Calculated properties

NaYbIn<sub>4</sub> (P-6m2, No. 187) | DFT (PBE) | density: 6.66 g/cm³ | formation energy with respect to competing phases: 19 meV atom⁻¹ | cohesive energy per atom: 2.28 eV atom⁻¹ | N(E<sub>F</sub>): 0.60 per eV per atom
TlC<sub>2</sub>O<sub>2</sub> (C2/m, No. 12) | DFT (r2SCAN) | density: 4.37 g/cm³ | formation energy with respect to competing phases: 307 meV atom⁻¹ | cohesive energy per atom: 5.23 eV atom⁻¹
Tl<sub>4</sub>SrV<sub>2</sub>O<sub>8</sub> (Pnnm, No. 58) | r²SCAN+rVV10 | V/N: 18.0 A^3/atom
antimony trioxide (Fd-3m, No. 227) | r²SCAN+rVV10 | enthalpy of formation: -1.45 eV atom⁻¹; vs observed: formation enthalpy -686.2 kJ/mol (cubic, 298 K)
LiPd<sub>5</sub>Bi<sub>3</sub> (P6<sub>3</sub>/mcm, No. 193) | r²SCAN+rVV10 | V/N: 18.6 A^3/atom
antifluorite K2O (Fm-3m) | DFT (r2SCAN) | density: 2.43 g/cm³ | formation energy with respect to competing phases: -165 meV atom⁻¹ | cohesive energy per atom: 2.68 eV atom⁻¹; vs observed: density 2.33 g/cm³ (298 K), cohesive energy 189.2 kcal/mol (atomization energy per formula unit)
Ti<sub>2</sub>Pd<sub>2</sub>In (P4/mbm, No. 127) | DFT (r2SCAN) | total magnetic moment per atom: 0.00 μB per atom
YZnAsO (P4/nmm, No. 129) | r²SCAN+rVV10 | V/N: 17.0 A^3/atom